DFT results

amorphous ZrO2, reaction Zr-O + CH3OH → Zr-OCH3 + H-O of one molecule with one Zr-O bond, at one 2.02 Å bond picked for a low transition state, with the attacked Zr bonded to 6 O, and the leaving O to 3 Zr at angles of 130° and 132° to the bond, in the product by r2SCAN+rVV10 (remark: a learned potential made the glass; other bonds change too; the attacked bond doesn't fully break) => distance between the attacked Zr and the leaving O 2.28 angstrom, distance from the molecule-derived O to the attacked Zr site 2.37 angstrom, d(O_molecule–H_transferred) 2.49 angstrom, leaving O–transferred H separation 0.98 angstrom